Calculated properties

Compound & Symmetry & Case & experimental value & Functional & Theoretical E_gap [eV] \\
\hline
MgCu2Se2 & - & film with its surfaces parallel to the (11-20) planes, ≈8-Å-thick layer with the outermost Se substituted by S, indices in the ordered crystal's lattice basis & - & hybrid DFT (HSE06) & 1.96 \\
V2CAs2 & R-3m & sheet, 1 layer & - & HSE12s & 0.00 \\
Mg8RuRh3Ir2Au2 & Pm & - & - & mBEEF & 0.00 \\
YInSe3 & #8 & - & - & B1WC & 1.37 \\
(11-20) 2H-YCuO2 surface & #194 & film thickness 3.5 Å & bulk YCuO2 (phase not stated): optical gap 3.5 eV & r²SCAN+D3(BJ) & 2.74 \\
ordered Ga0.8Al0.2As0.2Sb0.8 & #8 & - & - & DFT (r2SCAN) & 0.55 \\
(001) NaHF2 surface & #58 & film thickness 6.9 Å & - & SCAN & 7.50 \\
Mg3Au2In & #26 & - & - & hybrid DFT (HSE06) & 0.00 \\